Computed values

When AlBN2 (Pmc21) (+1% uniaxial strain parallel to [100]) is calculated with DFT (LDA), the electron band mass is 0.67 m0. When a 2D sheet of HfZrSe4 (uniaxial strain of +2.4% in the sheet plane, transverse to the shortest primitive vector) is calculated with GLLB-SC (remark: doubtful), the electron band mass is 0.36 m0. We ran DFT-PBEsol on K3ScCl6 (Fm-3m) (remark: doubtful) and found that its electron band mass is 2.24 m0. We ran PBEsol+D3(BJ) on a sheet of InGaSSe (+1% uniaxial strain along a shortest lattice vector) and found that its electron band mass is 0.20 m0. We ran DFT-PBEsol on InAl2AsSb2 (Cm) and found that its electron band mass is 0.06 m0. When BiOBr (bismuth oxide bromide) (Pnma) is calculated with r2SCAN+D4, the electron band mass is 0.59 m0. When CaPbTe2 (P4/mmm) ((001) biaxial strain, ε = +1.6%) is calculated with DFT-PBE, the electron band mass is 0.14 m0. When Cd3ZnS4 (Cm) (-1.2% uniaxial strain parallel to [100]) is calculated with optB88-vdW, the electron band mass is 0.13 m0. We ran DFT-PBEsol on B1 zinc(II) oxide ((001) biaxial strain, ε = +0.8%) and found that its electron band mass is 0.18 m0. When unstrained ZnO (P63mc) is measured, the electron mass is 0.27 m_e (mean value). We ran DFT-PBEsol on BaSrHf2O6 (Fm-3m) and found that its electron band mass is 0.46 m0. We ran DFT (LDA) on Cu2HfWO6 (R-3) and found that its electron band mass is 0.54 m0. When Al2PAs (Cm) is calculated with DFT-r2SCAN (remark: doubtful), the electron band mass is 0.32 m0. When Mg3CdZn2S6 (Pm) is calculated with DFT-r2SCAN, the electron band mass is 0.23 m0. We ran WC on CaMgAsI (Pmm2) and found that its electron band mass is 0.21 m0. When Sr2HfPbO6 (I4/m) is calculated with PW91, the electron band mass is 0.38 m0. When Y2InGaO6 (P-6m2) ((10-10) biaxial strain, ε = +1%) is calculated with DFT-PBEsol, the electron band mass is 0.37 m0. We ran DFT (LDA) on demicheleite-(I) (BiSI) (Pnma) (-4.5% uniaxial strain along [100], other dimensions held) and found that its electron band mass is 0.26 m0. We ran rev-vdW-DF2 on Ge8S3Se4Te (Pm) (sheared by +1.5% between the [001] and [010] axes) and found that its electron band mass is 0.24 m0. When forsterite (magnesium orthosilicate) (+0.8% uniaxial strain parallel to [100]) is calculated with DFT-PBEsol, the electron band mass is 0.41 m0. When CsLaZr2O6 (Amm2) is calculated with DFT-r2SCAN (remark: doubtful), the electron band mass is 0.69 m0. We ran DFT-r2SCAN on Cd3Mg4O7 (Imm2) (-0.5% uniaxial strain parallel to [010]) and found that its electron band mass is 0.28 m0. We ran DFT-r2SCAN on SrMgO2 (Pnma) and found that its electron band mass is 0.38 m0. We ran DFT-PBEsol on BaCaMg4P4 (P2/m) and found that its electron band mass is 0.36 m0. When TeF4 (P212121) is calculated with PBE+D3(BJ), the electron band mass is 1.27 m0. When YGaN2 (P-4m2) (-1.5% uniaxial strain parallel to [001]) is calculated with DFT-PBE, the electron band mass is 0.21 m0. We ran DFT-PBE on HfZrGe2O8 (Pm) and found that its electron band mass is 0.37 m0. We ran DFT-PBE on GaAlP2 (R3m) and found that its electron band mass is 0.33 m0. When TaNbN2 (Imm2) is calculated with rVV10, the electron band mass is 0.50 m0. When GeSiO4 (Fmmm) (external pressure of 16 GPa) is calculated with DFT (LDA), the electron band mass is 0.61 m0. When rhombohedral perovskite rubidium germanium iodide ((10-10) biaxial strain, ε = +3%) is calculated with DFT-PBEsol (remark: doubtful: the k-mesh, or the interpolation on it, may be too coarse), the electron band mass is 0.14 m0. We ran DFT (LDA) on orthorhombic silicon diselenide ((100) in-plane biaxial strain of +3%, no out-of-plane cell relaxation) (remark: doubtful: it relaxed to a cell whose proportions differ from the given one's by over 8%) and found that its electron band mass is 0.52 m0. We ran GFN1-xTB (tight binding) on WMoSSe3 (P3m1) and found that its electron band mass is 1.25 m0.